DFT results

Ge1 Nb1 Zr1(001) (space group #129) / the study of adsorption in HSE06 (starting from r2SCAN's structures) / HSE06 adsorption energy of C: 2.19 eV
Hf2 Ir2 Sn1 Te1(112) (space group #115) / the study of adsorption in HSE06 (starting from r2SCAN+rVV10's structures) / HSE06 adsorption energy of C: 3.33 eV
Ir2 Ru1 Sn7(211) (space group #139) / the study of adsorption in HSE06 (starting from r2SCAN's structures) / HSE06 adsorption energy of C: 3.65 eV / E_ads of CH3 (HSE06): 0.62 eV / ΔE_ads(C) − ΔE_ads(CH3) (HSE06): 3.03 eV